Simulation summary

Q: What does strained cells' stresses (r²SCAN+rVV10) give for I2In in Pnna, orthorhombic?
A: The longitudinal (P-wave) modulus fed into AMSET is 22 GPa.

Task: estimate the DFT-r2SCAN result for AlCuSSe in I2_12_12_1, orthorhombic (temperature: 600, carriers: holes, doping: 19).
Answer: longitudinal (P-wave) modulus fed into AMSET 127 GPa